DFT results

We ran DFT (r2SCAN) on monoclinic Ti2HfMoC4 (C2/m) (lattice parameters set to Ti2VMoC4 values) and found that its mean NN distance is 2.119 Å and its average of the 6 shortest interatomic distances from the Hf site is 2.189 Å.

We ran hybrid DFT (HSE06) on rhombohedral In2Al5P7 (R3m) (lattice parameters set to Ga2Al5P7 values) and found that its mean NN distance is 2.334 Å and its average of the 4 shortest interatomic distances from the In site is 2.449 Å.

When triclinic ZnBiAlSeTe3 (P1) (lattice parameters set to ZnInAlSeTe3 values) is calculated with DFT-PBEsol, the mean NN distance is 2.578 Å and the average of the 4 shortest interatomic distances from the Bi site is 2.950 Å.

When trigonal MgHgCdSe3 (P3m1) (lattice parameters set to MgHgCdS3 values) is calculated with DFT (r2SCAN), the mean NN distance is 2.505 Å and the average of the 4 shortest interatomic distances from the Se site is 2.525 Å.

We ran DFT (r2SCAN) on tetragonal MgHgPb2P4 (I-4) (lattice parameters set to MgHgSn2P4 values) and found that its mean NN distance is 2.512 Å and its average of the 4 shortest interatomic distances from the Pb site is 2.574 Å.

When D022 NbNi3 (ε = +2% along [001], all other strain components zero) is calculated with DFT (r2SCAN), the mean NN distance is 2.549 Å, the min. Ni–1NN distance is 2.549 Å and the largest Ni–ligand distance in the first coordination shell is 2.613 Å.

We ran hybrid DFT (HSE06) on orthorhombic copper germanium selenide (Cmc21) ((010)-plane biaxial strain: -1.5%, cell clamped out of plane) and found that its mean NN distance is 2.362 Å, its min. Cu–1NN distance is 2.392 Å and its largest Cu–ligand distance in the first coordination shell is 2.419 Å.

When tetragonal Y2ZrIr3 (P4/mmm) ((001)-plane biaxial strain: +2%, cell clamped out of plane) is calculated with DFT (r2SCAN), the mean NN distance is 2.906 Å, the min. Zr–1NN distance is 2.836 Å and the largest Zr–ligand distance in the first coordination shell is 2.836 Å.

We ran DFT (r2SCAN) on hexagonal Ti6CoS2 (P-62m) (+1.8% shear, axes [0001] and [1-100]) and found that its mean NN distance is 2.480 Å, its min. Co–1NN distance is 2.353 Å and its largest Co–ligand distance in the first coordination shell is 2.390 Å.

When orthorhombic ScHfAu4Si2 (Amm2) ((001)-plane biaxial strain: -2.4%, cell clamped out of plane) is calculated with DFT (r2SCAN), the mean NN distance is 2.574 Å, the min. Si–1NN distance is 2.493 Å and the largest Si–ligand distance in the first coordination shell is 2.945 Å.

We ran r2SCAN+D3(BJ) on trigonal HfSnPtSe6 (P3m1) (lattice parameters set to TiSnPtSe6 values) and found that its mean NN distance is 2.611 Å and its average of the 6 shortest interatomic distances from the Hf site is 2.652 Å.

We ran DFT (r2SCAN) on rhombohedral MoCo3Si4 (R3) ((10-10)-plane biaxial strain: +3%, cell clamped out of plane) and found that its mean NN distance is 2.326 Å, its min. Mo–1NN distance is 2.426 Å and its largest Mo–ligand distance in the first coordination shell is 2.906 Å.

We ran DFT (r2SCAN) on orthorhombic MnCr5 (Cmmm) (lattice parameters set to MoCr5 values) and found that its mean NN distance is 2.494 Å and its average of the 8 shortest interatomic distances from the Mn site is 2.503 Å.

We ran hybrid DFT (HSE06) on monoclinic Cs2K2Zn4Sb3P (Cm) (ε = +2.4% along [001], all other strain components zero) and found that its mean NN distance is 2.958 Å, its min. Cs–1NN distance is 3.863 Å and its largest Cs–ligand distance in the first coordination shell is 4.602 Å.

When orthorhombic Mn2CuAu3 (Cmmm) (+2.4% shear, axes [001] and [100]) is calculated with DFT-PBEsol, the mean NN distance is 2.703 Å, the min. Cu–1NN distance is 2.702 Å and the largest Cu–ligand distance in the first coordination shell is 2.879 Å.

When trigonal BaYCu2Sn2 (P-3m1) (lattice parameters set to BaYCu2Pb2 values) is calculated with DFT (r2SCAN), the mean NN distance is 2.935 Å and the average of the 3 shortest interatomic distances from the Sn site is 2.728 Å.

When orthorhombic Mo3ReS6Te2 (Imm2) ((010)-plane biaxial strain: +1.5%, cell clamped out of plane) is calculated with r2SCAN+D3(BJ), the mean NN distance is 2.462 Å, the min. Re–1NN distance is 2.410 Å and the largest Re–ligand distance in the first coordination shell is 2.410 Å.

When Nb2TaMo (Fm-3m) (on the lattice of Nb2WMo) is calculated with DFT-PBEsol, the mean NN distance is 2.771 Å and the average of the 8 shortest interatomic distances from the Ta site is 2.771 Å.

We ran DFT-PBEsol on LiNbRuGe (F-43m) (on the lattice of LiNbRuSi) and found that its mean NN distance is 2.591 Å and its average of the 8 shortest interatomic distances from the Ge site is 2.591 Å.

We ran DFT (r2SCAN) on tetragonal Ta3B2 (P4/mbm) (ε = +1.5% along [100], all other strain components zero) and found that its mean NN distance is 2.248 Å, its min. Ta–1NN distance is 2.454 Å and its largest Ta–ligand distance in the first coordination shell is 2.836 Å.

When trigonal Sc9Al3SO2 (P-3m1) (lattice parameters set to Y9Al3SO2 values) is calculated with DFT (r2SCAN), the mean NN distance is 2.562 Å and the average of the 2 shortest interatomic distances from the Sc site is 2.426 Å.

We ran DFT (r2SCAN) on Ti3Sn (Pm-3m) (+2.4% biaxial strain in the (110) plane, other dimensions held) and found that its mean NN distance is 2.937 Å, its min. Sn–1NN distance is 2.937 Å and its largest Sn–ligand distance in the first coordination shell is 3.008 Å.

We ran DFT (r2SCAN) on tetragonal Ag4CuAl5 (P4/mmm) (lattice parameters set to Rh4CuAl5 values) and found that its mean NN distance is 2.562 Å and its average of the 8 shortest interatomic distances from the Ag site is 2.605 Å.

We ran DFT (r2SCAN) on cubic CuSn3 (Pm-3m) (lattice parameters set to CuIn3 values) and found that its mean NN distance is 3.131 Å and its average of the 12 shortest interatomic distances from the Sn site is 3.131 Å.

When monoclinic Hg3Bi3Te5Se (Cm) is calculated with DFT (r2SCAN), the mean NN distance is 2.913 Å, the a-axis length is 7.609 Å, the b lattice parameter is 13.37 Å, the lattice parameter c is 7.719 Å, the interaxial angle β in the conventional cell is 103.8 degrees and the average of the 6 shortest interatomic distances from the Hg site is 3.215 Å.

When rhombohedral hexabromodisilane (R-3) (lattice parameters set to SiI3 values) is calculated with HSE06+D3, the mean NN distance is 2.201 Å and the mean distance between the Br site and its first-shell neighbors is 2.201 Å.

When trigonal LaTiPt2Ge2 (P-3m1) (lattice parameters set to LaTiNi2Ge2 values) is calculated with DFT (r2SCAN), the mean NN distance is 2.558 Å and the average of the 7 shortest interatomic distances from the Pt site is 2.581 Å.

We ran hybrid DFT (HSE06) on rhombohedral MgIn2HfO6 (R-3) (ε = -1.5% along [1-100], all other strain components zero) and found that its mean NN distance is 2.074 Å, its min. O–1NN distance is 2.069 Å and its largest O–ligand distance in the first coordination shell is 2.373 Å.

When monoclinic C2H2N4O12 (P21/c) ((010)-plane biaxial strain: +2.4%, cell clamped out of plane) is calculated with r2SCAN+D3(BJ), the mean NN distance is 1.214 Å, the min. O–1NN distance is 1.188 Å and the largest O–ligand distance in the first coordination shell is 1.479 Å.

When monoclinic AlGeTe3 (P21/m) (lattice parameters set to InGeTe3 values) is calculated with DFT-PBEsol, the mean NN distance is 2.721 Å and the average of the 4 shortest interatomic distances from the Al site is 2.688 Å.

When orthorhombic RuGa2 (Fddd) ((001)-plane biaxial strain: +1%, cell clamped out of plane) is calculated with hybrid DFT (HSE06), the mean NN distance is 2.562 Å, the min. Ga–1NN distance is 2.562 Å and the largest Ga–ligand distance in the first coordination shell is 2.819 Å.

When triclinic C6H17SbN2O5 (P-1) (lattice parameters set to C6H17AsN2O5 values) is calculated with HSE06+D3, the mean NN distance is 1.132 Å and the average of the 4 shortest interatomic distances from the Sb site is 1.876 Å.